Crystal, Space group, System, Theory, T_c at a hole doping level of 0.1 per atom [K], Superconducting critical temperature T_c at a hole doping of 0.1 per atom (anisotropic theory) [K], Electron-phonon coupling constant λ at a doping of 0.1 holes per atom, ω_log at 0.1 holes/atom [meV]
BeSiP2, P-4m2, "carriers: holes, per-atom: 0.1", DFT-PBEsol, 3.0, 3.1, 0.48, 29.6